{"formula": "trigonal NbMoAl10", "sg": "P312", "xc": "vdW-DF-cx", "volume [Å³ per atom]": 15.7}
{"formula": "CaTaO3", "sg": "Pm-3m", "xc": "LDA", "volume [Å³ per atom]": 12.3}
{"formula": "trigonal titanium(IV) oxide (TiO2)", "sg": "P3221", "case": "-0.75% (0001) biaxial strain", "xc": "PBEsol", "E_strained − E_unstrained [meV per atom]": 0.562, "mean in-plane stress (negative in compression) [GPa]": -0.505}
{"formula": "trigonal In6As5Sb", "sg": "P3m1", "case": "-3% (11-20) biaxial strain", "xc": "PET-OMat-S (machine-learned potential)", "E_strained − E_unstrained [meV per atom]": 15.96, "mean in-plane stress (negative in compression) [GPa]": -2.805}